DFT results

Calculations on ordered ZnS0.2Te0.8 in R3m, no. 160 with SevenNet-l3i5 (machine-learned potential) yield a K0 of 48 GPa.